| Compound | Case | Method | Remark | Result |
|---|---|---|---|---|
| amorphous Ta2O5 with 4.7 OH/nm² | reaction [C4H9S]* + HfCl4 → Cl* + [C4H9S]HfCl3 at a full inhibitor layer of butanethiol (bound by BuSH + OH* → C4H9S* + H2O; 3.1 per nm²), surface cell area 1.27 nm² | HSE06-D3(BJ)//r2SCAN+rVV10 | not checked against measurements; a lower path may exist; from a constrained structure, not a true saddle; one patch of a glass that a learned potential made; the products lie above the transition state; the slab has a lower form; the top may be a constrained point on the way into the layer | TS energy relative to separated reactants -0.48 eV |
| Mo(110), with half a layer of O in threefold hollows (2×1) | reaction Hf(NMe2)4 → C8H23HfN4* + H* (by C-H scission, with the H going to the surface's O; Hf(NMe2)4 = tetrakis(dimethylamido)hafnium), 1.12 nm² cell | r2SCAN+rVV10 | this method missed its lab check on barriers; crowded by its periodic images; other bonds change too | TS energy relative to separated reactants -1.98 eV |
| clean Ru(0001) surface | reaction SiH(NMe2)3 → Si(NMe2)3* + H* (SiH(NMe2)3 = tris(dimethylamino)silane) at a full inhibitor layer of aniline (bound by aniline → C6H6N* + ½ H2; 1.9 per nm²), surface cell area 1.57 nm² | optB88-vdW//r2SCAN+rVV10 | not checked against measurements; from a constrained structure, not a true saddle | TS energy relative to separated reactants -0.54 eV; barrier height measured from the adsorbed state 0.52 eV |
| bare TiN(100) surface | reaction Ru(PhEt)(Et-chd) → Ru(PhEt)* + Et-chd* (Ru(PhEt)(Et-chd) = (1-ethyl-1,4-cyclohexadiene)(ethylbenzene)ruthenium) at a full inhibitor layer of butylphosphonic acid (bound by BuPO3H2 → PC4H10O3* + ½ H2; 5.6 per nm²), less one molecule per cell,, surface cell area 1.78 nm² | rev-vdW-DF2//r2SCAN+rVV10 | not checked against measurements; a surface atom is drawn up, over an unknown barrier; from a constrained structure, not a true saddle; its electronic state is in doubt | TS energy relative to separated reactants 8.38 eV; barrier height measured from the adsorbed state 8.90 eV; ΔETS, inhibited minus uninhibited surface, each at its best site 7.99 eV |
| amorphous Al2O3 with 7.2 OH per nm² | reaction [C4H10O3P]* + Ru(tmm)(CO)3 → [C4H10O3P]Ru(tmm)(CO)2* + CO (Ru(tmm)(CO)3 = tricarbonyl(trimethylenemethane)ruthenium) at a full inhibitor layer of butylphosphonic acid (bound by BuPO3H2 + OH* → PC4H10O3* + H2O; 5.4 per nm²), 1.11 nm² cell | r2SCAN+rVV10 | not checked against measurements; from a constrained structure, not a true saddle; one patch of a glass that a learned potential made; the reference layer relaxed to a lower form; the slab has a lower form | TS energy relative to separated reactants 3.19 eV; barrier height measured from the adsorbed state 3.76 eV |
| clean Cu(111) surface | reaction Hf(NMe2)4 → C8H23HfN4* + H* (by C-H scission; Hf(NMe2)4 = tetrakis(dimethylamido)hafnium) at a full inhibitor layer of benzotriazole (bound by benzotriazole → C6H4N3* + ½ H2; 4.7 per nm²), surface cell area 1.48 nm² | r2SCAN+rVV10 | not checked against measurements; a surface atom is drawn up, over an unknown barrier; from a constrained structure, not a true saddle | TS energy relative to separated reactants 3.21 eV; barrier height measured from the adsorbed state 3.91 eV |
| clean W(110) surface | reaction Mo(NtBu)2(NMe2)2 → Mo(NtBu)2(NMe2)* + NMe2* (Mo(NtBu)2(NMe2)2 = bis(tert-butylimido)bis(dimethylamido)molybdenum) at a full inhibitor layer of butylphosphonic acid (bound by BuPO3H2 → PC4H10O3* + ½ H2; 5.4 per nm²), less one molecule per cell,, surface cell area 1.48 nm² | r2SCAN+rVV10 | not checked against measurements; from a constrained structure, not a true saddle; its electronic state is in doubt; the inhibitors move aside, over an unknown barrier; the reference layer relaxed to a lower form | TS energy relative to separated reactants 8.83 eV; barrier height measured from the adsorbed state 9.52 eV; ΔETS, inhibited minus uninhibited surface, each at its best site 14.27 eV |
| α-cristobalite SiO2(101) surface with 4.9 OCH3 groups per nm² | reaction OMe* + SiMe3(NMe2) → NMe2* + SiMe3(OMe) (SiMe3(NMe2) = (dimethylamino)trimethylsilane), surface cell area 1.63 nm² | ωB97M-V//r2SCAN+rVV10 | r2SCAN+rVV10 missed its lab check on barriers | TS energy relative to separated reactants 1.09 eV |